DFT results

## cubic perovskite BaNbO3, (110)-plane biaxial strain: +2%
DFT-r2SCAN results
ρ_calc: 6.548 g cm⁻³
⟨dNN⟩: 2.221 Å
shortest Nb–neighbor distance in the first coordination shell: 2.054 Å
largest Nb–ligand distance in the first coordination shell: 2.091 Å
lattice strain perpendicular to the (110) planes: -1.578 %

## NiF3 (nickel trifluoride) (Pm-3m)
DFT-PBEsol results
ρ_calc: 3.820 g cm⁻³
⟨dNN⟩: 1.846 Å
lattice constant a: 3.691 Å
average Ni-site bond length (6 nearest neighbors): 1.846 Å

## Na2SrSnSe4 (I-42m)
DFT-r2SCAN results
ρ_calc: 4.072 g cm⁻³
⟨dNN⟩: 2.695 Å
lattice constant a: 7.665 Å
c lattice constant: 7.888 Å
average Na-site bond length (4 nearest neighbors): 2.830 Å

## Rb2Au6SnPb (R3m)
DFT-r2SCAN results
ρ_calc: 9.574 g cm⁻³
⟨dNN⟩: 2.872 Å
lattice constant a: 7.218 Å
c lattice constant: 19.36 Å
average Pb-site bond length (6 nearest neighbors): 2.824 Å

## In2VF6 (C2/m), spins alternating (110) planes
DFT-PBEsol results
ρ_calc: 4.488 g cm⁻³
⟨dNN⟩: 1.979 Å

## Sr2IrPt3In4 (P-4m2)
DFT-r2SCAN results
ρ_calc: 10.20 g cm⁻³
⟨dNN⟩: 2.830 Å

## BaPbAs (P2_1/m)
DFT-r2SCAN results
ρ_calc: 6.809 g cm⁻³
⟨dNN⟩: 3.056 Å
lattice constant a: 4.646 Å
cell parameter along the b axis: 4.307 Å
c lattice constant: 10.48 Å
angle between the a and c axes of the conventional cell: 102.8 deg

## BaCa2NP (P4/mmm)
DFT-r2SCAN results
ρ_calc: 3.535 g cm⁻³
⟨dNN⟩: 2.655 Å
lattice constant a: 4.806 Å

## ZrTeSe2 (Pm)
r2SCAN+D3(BJ) results
ρ_calc: 6.045 g cm⁻³
⟨dNN⟩: 2.637 Å
lattice constant a: 5.581 Å
cell parameter along the b axis: 3.837 Å
c lattice constant: 9.753 Å
angle between the a and c axes of the conventional cell: 97.64 deg

## ordered CdS0.5Se0.25Te0.25 (P3m1)
DFT-r2SCAN results
ρ_calc: 5.227 g cm⁻³
⟨dNN⟩: 2.605 Å
lattice constant a: 4.325 Å
c lattice constant: 28.25 Å
average Cd-site bond length (4 nearest neighbors): 2.653 Å

## SOI2 (P21/m)
r2SCAN+D3(BJ) results
ρ_calc: 4.095 g cm⁻³
⟨dNN⟩: 2.004 Å
lattice constant a: 4.243 Å
cell parameter along the b axis: 13.18 Å
c lattice constant: 4.398 Å
angle between the a and c axes of the conventional cell: 95.30 deg

## RuAu7 (I4/mmm)
DFT-PBEsol results
ρ_calc: 18.54 g cm⁻³
⟨dNN⟩: 2.855 Å
lattice constant a: 5.752 Å
c lattice constant: 8.016 Å
average Ru-site bond length (12 nearest neighbors): 2.862 Å

## Fr3Cs2AgSbP (R3m)
DFT-r2SCAN results
ρ_calc: 5.647 g cm⁻³
⟨dNN⟩: 3.312 Å
lattice constant a: 6.426 Å
c lattice constant: 29.49 Å
average distance from the Cs site to the atoms in its nearest-neighbour shell: 4.192 Å

## EuAuP (I-4m2)
DFT-PBEsol results
ρ_calc: 9.882 g cm⁻³
⟨dNN⟩: 2.622 Å
lattice constant a: 4.154 Å
c lattice constant: 14.80 Å
average Eu-site bond length (12 nearest neighbors): 3.200 Å

## Pb3HgTe4 (R-3m)
DFT-r2SCAN results
ρ_calc: 8.349 g cm⁻³
⟨dNN⟩: 3.194 Å
lattice constant a: 4.556 Å
c lattice constant: 44.24 Å
average Hg-site bond length (6 nearest neighbors): 3.113 Å

## Cd2SnS3 (C2/m), C2/m ordered phase
DFT-r2SCAN results
ρ_calc: 5.608 g cm⁻³
⟨dNN⟩: 2.724 Å
lattice constant a: 6.823 Å
cell parameter along the b axis: 11.87 Å
c lattice constant: 6.816 Å
angle between the a and c axes of the conventional cell: 109.3 deg

## Cu8GaGe2 (Immm)
DFT-r2SCAN results
ρ_calc: 8.484 g cm⁻³
⟨dNN⟩: 2.471 Å
lattice constant a: 3.896 Å
cell parameter along the b axis: 6.301 Å
c lattice constant: 11.53 Å
average distance from the Cu site to the atoms in its nearest-neighbour shell: 2.628 Å

## ordered Hf0.5Ti0.5TaO4 (P2/m)
DFT-r2SCAN results
ρ_calc: 8.411 g cm⁻³
⟨dNN⟩: 2.006 Å
lattice constant a: 4.791 Å
cell parameter along the b axis: 3.098 Å
c lattice constant: 9.529 Å
angle between the a and c axes of the conventional cell: 90.78 deg

## Cr2Pt2AgAu3 (Fmmm)
DFT-r2SCAN results
ρ_calc: 15.32 g cm⁻³
⟨dNN⟩: 2.814 Å
lattice constant a: 7.929 Å
cell parameter along the b axis: 7.987 Å
c lattice constant: 8.165 Å
average Pt-site bond length (12 nearest neighbors): 2.838 Å

## Pt3Al (I4/mmm)
DFT-r2SCAN results
ρ_calc: 17.02 g cm⁻³
⟨dNN⟩: 2.750 Å
lattice constant a: 3.951 Å
c lattice constant: 7.654 Å
average Pt-site bond length (12 nearest neighbors): 2.765 Å
expt.: Pt3Al (phase not stated): density 17.453 g/cm³ (X-ray)

## Lu3InC (Pm-3m), (110)-plane biaxial strain: -0.8%
DFT-r2SCAN results
ρ_calc: 10.12 g cm⁻³
⟨dNN⟩: 2.565 Å
shortest Lu–neighbor distance in the first coordination shell: 2.364 Å
largest Lu–ligand distance in the first coordination shell: 2.378 Å
lattice strain perpendicular to the (110) planes: 0.330 %

## Ti4Ru3 (R-3)
DFT-PBEsol results
ρ_calc: 8.174 g cm⁻³
⟨dNN⟩: 2.624 Å
lattice constant a: 11.48 Å
c lattice constant: 5.280 Å
average Ru-site bond length (14 nearest neighbors): 2.826 Å

## Mo2CrNbN4 (P-3m1)
DFT-r2SCAN results
ρ_calc: 8.371 g cm⁻³
⟨dNN⟩: 2.127 Å
lattice constant a: 2.846 Å
c lattice constant: 11.11 Å
average Nb-site bond length (6 nearest neighbors): 2.266 Å

## Sc2ZnSb4 (P-4m2)
DFT-r2SCAN results
ρ_calc: 6.257 g cm⁻³
⟨dNN⟩: 2.860 Å
lattice constant a: 4.177 Å
c lattice constant: 9.771 Å
average Sc-site bond length (10 nearest neighbors): 3.151 Å